DFT results

optB88-vdW//rev-vdW-DF2 run on hafnium–ligand bond scission Hf(N(CH3)2)(NH)* → Hf(NH)* + N(CH3)2* on Hf/N-terminated HfN(100) (remark: this method puts whole depositions too far uphill; the program warned about an electronic state) finished: reaction energy with each species adsorbed separately = 1.05 eV
RPBE//rev-vdW-DF2 run on reaction Ni(iPr-amd)2* → Ni(CH3CH(CH2)NC(CH3)NCH(CH3)CH3)(iPr-amd)* + H* on Al/Ni-terminated NiAl(110) precovered with 7.3 CH3 per nm², 1.64 nm² cell, iPr-amd: N,N'-diisopropylacetamidinate finished: saddle-point energy with respect to the gaseous reactant = 3.40 eV